Simulation summary

We ran r2SCAN+rVV10 on K2SrMgCl6 (P21/c, #14) and found that its density of states effective mass for electrons is 0.40 m₀, its effective conduction band density of states (300 K) is 6.4e+18 cm⁻³, its gap to the next-higher conduction band is 0.56 eV, its hole effective mass mh* is 12 m₀, its mh* (DOS) is 20 m₀ and its effective density of states for holes at room temperature is 2.2e+21 cm⁻³.